formula; case; functional; remark; effective U of the defect [eV]
nitrogen incorporated in place of oxygen in an amorphous InGaZnO4 network quenched at 3 kelvin per picosecond; at an O site with original In–O bond lengths of 2.06, 2.09 and 2.10 Å; HSE06 (relaxed in HSE06); "a learned potential made the glass; not checked against measurements, and a related check on crystals missed; one site in one model"; 0.80